ordered Mg0.5Cd0.5GeAs2 (space group I-4), +1% uniaxial strain parallel to [100] / PBE0 / computed lowest direct bandgap 1.618 eV / strain energy 0.475 meV/atom / stress along the uniaxial loading direction (positive for tension) 0.617 GPa
TaCu3 (space group Pm-3m), on the lattice of TaCo3 / EAM (force field) / lowest q = 0 optical phonon frequency ν_opt (minus sign if imaginary) 142.0 cm-1
NiMgO2 (space group Pmmm), -3% uniaxial strain parallel to [001] / HSE06 / volume 9.0 Å^3/atom
Zn2HgSSe2 (space group Cm) / HSE06 / computed lowest direct bandgap 1.438 eV